AM05 gives a thin film exposing the (110) face of Sr₄Mg₃Ag (~11 Å thick, indexed on the ordered crystal's axes, outermost Sr replaced by Ba) a density of states within about 0.2 eV of the Fermi energy of 0.897 states/eV per atom.

optB88-vdW gives NbRu₅(100) surface (Cmmm) (7.6 Å slab) (remark: doubtful: the average over energy may be far from the value at the Fermi level itself, and can even change the other way) a density of states within about 0.2 eV of the Fermi energy of 1.419 states/eV per atom.

DFT (PBEsol) gives a thin film exposing the (110) face of CV₂ (thickness of about 7 Å, with substitution of the outermost V by Mo) a density of states within about 0.2 eV of the Fermi energy of 0.992 states/eV per atom.

r2SCAN meta-GGA gives Fe₃Pt₂Pd(101) surface (P4/mmm) (10.4 Å slab) a density of states within about 0.2 eV of the Fermi energy of 0.666 states/eV per atom, a spin polarization P close to the Fermi level of -50.72 % and a largest local magnetic moment (spin contribution) of 3.257 μB.

HSE06 hybrid DFT predicts that Mg₃Au₂In(110) surface (Pmc2₁) (11.9 Å slab) (remark: doubtful) has a density of states within about 0.2 eV of the Fermi energy of 0.298 states/eV per atom.

DFT (PBEsol) predicts that the (11-20) surface of MoAlN2 (P3m1) (7.5 Å film) has a density of states within about 0.2 eV of the Fermi energy of 0.215 states/eV per atom.

r2SCAN meta-GGA predicts that Ru₂CuAl₃(100) surface (P4/nmm) (4.2 Å slab) has a density of states within about 0.2 eV of the Fermi energy of 0.644 states/eV per atom.

HSE06 hybrid DFT predicts that the (101) surface of MnAl (P4/mmm) (12.8 Å film) has a density of states within about 0.2 eV of the Fermi energy of 0.382 states/eV per atom, a spin polarization P close to the Fermi level of -31.98 % and a largest local magnetic moment (spin contribution) of 3.900 μB.

HSE12s+SOC predicts that LaPdGaAl₂(100) surface (Imm2) (8.6 Å slab) has a density of states within about 0.2 eV of the Fermi energy of 0.579 states/eV per atom.

HSE06 hybrid DFT predicts that Y₆Rh₅Pd(010) surface (Cmmm) (21.5 Å slab) has a density of states within about 0.2 eV of the Fermi energy of 0.467 states/eV per atom.

BLYP predicts that Ir₂PtNiAl₄ (P4mm) has a density of states within about 0.2 eV of the Fermi energy of 0.258 states/eV per atom.

HSE06 hybrid DFT gives a thin film exposing the (110) face of Sr₃CaZn₂ (thickness of about 8 Å, with substitution of the outermost Ca by Ba) a density of states within about 0.2 eV of the Fermi energy of 0.866 states/eV per atom.